DFT results

## BiScTe3 (space group R3m, rhombohedral)
r²SCAN+rVV10 results
theoretical band gap of a free layer: 1.57 eV